crystal; symmetry; case; method; remark; static permittivity; measured
wurtzite AlSb; P63mc; -; DFT-PBE; doubtful; 13.1; AlSb (zincblende, F-43m): static permittivity = 11
defect chalcopyrite HgGa2S4; I-4; +1% uniaxial strain along [001]; DFT-PBEsol; -; 11.5; -